Computed values

MgB2C2(001) in Pnnm, orthorhombic, 5.5 Å film by HSE06 hybrid DFT → average nearest-neighbour interatomic distance 1.606 Å, geometric slab thickness excluding atomic radii 4.721 Å, minimum distance between any two atoms 1.400 Å
L21 HfNi2Al(110), 8.5 Å film by DFT (PBEsol) → average nearest-neighbour interatomic distance 2.519 Å, geometric slab thickness excluding atomic radii 6.649 Å, minimum distance between any two atoms 2.493 Å
platinum ditelluride in C2/m, monoclinic, isolated sheet, 1 layer by rVV10 → average nearest-neighbour interatomic distance 2.736 Å, thickness excluding van der Waals radii 2.872 Å, cell parameter a 4.034 Å
Mn2Ag2AlS6(110) in C2/m, monoclinic, 9.7 Å film by DFT (PBEsol) → average nearest-neighbour interatomic distance 2.259 Å, geometric slab thickness excluding atomic radii 8.988 Å, minimum distance between any two atoms 2.146 Å
Ba2Ca2SbBiS(100) in I4mm, tetragonal, 13.0 Å film by r2SCAN meta-GGA → average nearest-neighbour interatomic distance 3.003 Å, geometric slab thickness excluding atomic radii 11.06 Å, minimum distance between any two atoms 2.634 Å
Hf2CN(100) in P4/nmm, tetragonal, 8.0 Å film by r2SCAN meta-GGA → average nearest-neighbour interatomic distance 2.188 Å, geometric slab thickness excluding atomic radii 6.421 Å, minimum distance between any two atoms 2.110 Å
SrCa8Pd6(11-20) in R-3, rhombohedral, 8.6 Å film by r2SCAN meta-GGA → average nearest-neighbour interatomic distance 2.782 Å, geometric slab thickness excluding atomic radii 6.852 Å, minimum distance between any two atoms 2.644 Å
Y2NiSi2, (001)-oriented slab, about 9 Å thick (on the ordered crystal's own axes), with La for the outermost Y by DFT (PBEsol) → average nearest-neighbour interatomic distance 2.556 Å, thickness excluding van der Waals radii 7.377 Å, nearest-neighbor distance between a substituted site and the rest of the film 2.926 Å
Fe5Co6Al, (001)-oriented slab, about 12 Å thick ({110} on the underlying cubic axes), with Ni for the outermost Co by DFT (PBEsol) → average nearest-neighbour interatomic distance 2.400 Å, thickness excluding van der Waals radii 10.04 Å, nearest-neighbor distance between a substituted site and the rest of the film 2.365 Å
Ti2ZnAl3(10-10) in P63/mmc, hexagonal, 4.4 Å film by r2SCAN meta-GGA → average nearest-neighbour interatomic distance 2.588 Å, geometric slab thickness excluding atomic radii 3.305 Å, minimum distance between any two atoms 2.456 Å
K2OsO2Cl4(101) in I4/mmm, tetragonal, 16.3 Å film by HSE06 hybrid DFT → average nearest-neighbour interatomic distance 2.286 Å, geometric slab thickness excluding atomic radii 14.19 Å, minimum distance between any two atoms 1.720 Å
SrMgAg, (100) film, about 9 Å thick (on the ordered crystal's own axes), with Cu for the outermost Ag by DFT (PBEsol) → average nearest-neighbour interatomic distance 2.879 Å, thickness excluding van der Waals radii 6.730 Å, nearest-neighbor distance between a substituted site and the rest of the film 2.613 Å
Ag6SnSb in P-6m2, hexagonal by r2SCAN meta-GGA (remark: doubtful: the k-mesh, or the interpolation on it, may be too coarse) → average nearest-neighbour interatomic distance 2.947 Å, cell parameter a 6.092 Å, lattice parameter c 4.766 Å
SrIr4Ga2Ge4, (001) film, about 9 Å thick (on the ordered crystal's own axes), with Pb for the outermost Ge by DFT (PBEsol) → average nearest-neighbour interatomic distance 2.533 Å, thickness excluding van der Waals radii 8.799 Å, nearest-neighbor distance between a substituted site and the rest of the film 2.839 Å
Sr2SnO4 in Cmce, (110) surface, 5.2 Å film by HSE06 hybrid DFT → average nearest-neighbour interatomic distance 2.112 Å, geometric slab thickness excluding atomic radii 4.587 Å, minimum distance between any two atoms 1.967 Å
germanium carbide(11-20) in P-6m2, hexagonal, 6.4 Å film by r2SCAN meta-GGA → average nearest-neighbour interatomic distance 1.782 Å, geometric slab thickness excluding atomic radii 5.083 Å, minimum distance between any two atoms 1.324 Å
KCoCl3(10-10) in P63/mmc, hexagonal, 11.8 Å film by HSE06 hybrid DFT → average nearest-neighbour interatomic distance 2.613 Å, geometric slab thickness excluding atomic radii 9.935 Å, minimum distance between any two atoms 2.424 Å
Sc4TiIr5 in P4/mmm, (110) surface, 8.7 Å film by r2SCAN meta-GGA → average nearest-neighbour interatomic distance 2.678 Å, geometric slab thickness excluding atomic radii 6.963 Å, minimum distance between any two atoms 2.507 Å
Ti2TaGe6(001) in C222, orthorhombic, 6.7 Å film by r2SCAN meta-GGA → average nearest-neighbour interatomic distance 2.664 Å, geometric slab thickness excluding atomic radii 4.730 Å, minimum distance between any two atoms 2.586 Å
CaAu2In in P63/mmc, (10-10) surface, 8.1 Å film by r2SCAN meta-GGA → average nearest-neighbour interatomic distance 2.864 Å, geometric slab thickness excluding atomic radii 6.579 Å, minimum distance between any two atoms 2.761 Å
Sb2S2Te in R-3m, rhombohedral, isolated sheet, 3 layers by HSE06+D3 → average nearest-neighbour interatomic distance 2.755 Å, thickness excluding van der Waals radii 26.45 Å, avg. interlayer spacing 9.791 Å
Pd4Cu3Ga2(10-10) in P-3m1, trigonal, 7.2 Å film by r2SCAN meta-GGA → average nearest-neighbour interatomic distance 2.495 Å, geometric slab thickness excluding atomic radii 5.852 Å, minimum distance between any two atoms 2.401 Å
Ga2Al3P4As(010) in Imm2, orthorhombic, 5.8 Å film by HSE06 hybrid DFT → average nearest-neighbour interatomic distance 2.351 Å, geometric slab thickness excluding atomic radii 4.446 Å, minimum distance between any two atoms 2.317 Å
YScSb(100) in P4/nmm, tetragonal, 8.6 Å film by r2SCAN meta-GGA → average nearest-neighbour interatomic distance 3.052 Å, geometric slab thickness excluding atomic radii 6.703 Å, minimum distance between any two atoms 3.003 Å
Ag2CdSiSe2Te2(110) in Fmm2, orthorhombic, 12.1 Å film by HSE06 hybrid DFT (remark: doubtful: the cells may differ in a second way, such as a distortion that only some of them made, so their differences needn't come from the stated change) → average nearest-neighbour interatomic distance 2.463 Å, geometric slab thickness excluding atomic radii 13.09 Å, minimum distance between any two atoms 2.224 Å
Co2NiSi3, (11-20)-oriented slab, about 8 Å thick ({110} on the underlying cubic axes), with Mn for the outermost Co by DFT (PBEsol) → average nearest-neighbour interatomic distance 2.326 Å, thickness excluding van der Waals radii 6.167 Å, nearest-neighbor distance between a substituted site and the rest of the film 2.268 Å
Zr3O(11-20) in P6322, hexagonal, 11.2 Å film by r2SCAN meta-GGA → average nearest-neighbour interatomic distance 2.243 Å, geometric slab thickness excluding atomic radii 9.898 Å, minimum distance between any two atoms 2.144 Å
Pb2CdSnTe4 in P4mm, (110) surface, 15.8 Å film by r2SCAN meta-GGA → average nearest-neighbour interatomic distance 3.032 Å, geometric slab thickness excluding atomic radii 13.06 Å, minimum distance between any two atoms 2.893 Å
ZrNb2C2 in Immm, (100) surface, 6.4 Å film by r2SCAN meta-GGA → average nearest-neighbour interatomic distance 2.131 Å, geometric slab thickness excluding atomic radii 4.763 Å, minimum distance between any two atoms 2.087 Å
Ti6SnSb2, (10-10)-oriented slab, about 12 Å thick (on the ordered crystal's own axes), with Hf for the outermost Ti by DFT (PBEsol) → average nearest-neighbour interatomic distance 2.741 Å, thickness excluding van der Waals radii 10.90 Å, nearest-neighbor distance between a substituted site and the rest of the film 2.904 Å
AuBi in Fm-3m, (110) surface, 18.6 Å film by r2SCAN meta-GGA → average nearest-neighbour interatomic distance 2.894 Å, geometric slab thickness excluding atomic radii 16.51 Å, minimum distance between any two atoms 2.817 Å
ScPd2Sn(10-10) in P63/mmc, hexagonal, 3.9 Å film by r2SCAN meta-GGA → average nearest-neighbour interatomic distance 2.587 Å, geometric slab thickness excluding atomic radii 2.759 Å, minimum distance between any two atoms 2.541 Å